Computed values

Compound & Space group & Case & Theory & Remark & Result \\
\hline
Ta2MoRu3Si3 & Amm2 & - & rSCAN & doubtful: the average over energy may be far from the value at the Fermi level itself, and can even change the other way & mean density of states in a window of roughly ±0.2 eV centred on EF 0.625 states/eV per atom \\
MoTaSTe3 & P3m1 & - & PBE & doubtful: it includes the strain energy of another functional's geometry & E_f -0.4 eV per atom \\
Sn3GeO4 & P2_1 & -3% (010) biaxial strain, out-of-plane dimension fixed & HSE06@PBE & - & computed VBM–CBM gap 2.1 eV \\
IrCoSi4 & P4/mmm & - & PET-OMat-S (machine-learned potential) & without LO-TO splitting & top zone-centre optical mode 375 cm-1 \\
WMoN2 & P-3m1 & - & PET-OMat-S (machine-learned potential) & - & cell volume per atom 10 Å^3/atom \\
NaBaTiBiO6 & F-43m & at p = 12 GPa & PBE & - & computed VBM–CBM gap 1.1 eV \\
InGa2P3 & I-4m2 & +2.25% equibiaxial strain in (110) & GLLB-SC & - & computed VBM–CBM gap 1.8 eV \\
InGaSe2 & P-6m2 & - & LDA & - & E_f -0.5 eV per atom \\
SnPtSe4 & P3m1 & - & r2SCAN+D3(BJ) & - & E_f -0.4 eV per atom \\
ZnGePAs & R3m & +2% biaxial strain in the (0001) plane, other dimensions held & PBE & - & mean density of states in a window of roughly ±0.2 eV centred on EF 0.233 states/eV per atom; mean Fermi speed 4.129 10⁵ m/s; elastic strain energy 8.035 meV per atom; average in-plane stress (tensile positive) 2.885 GPa \\
KSrTiBiO6 & F-43m & - & vdW-DF & doubtful & harmonic mean of the directional hole effective masses 1.358 m_e \\
LiOsO3 & R-3c & +1.5% biaxial strain in the (10-10) plane & PBEsol & - & cell volume per atom 10 Å^3/atom \\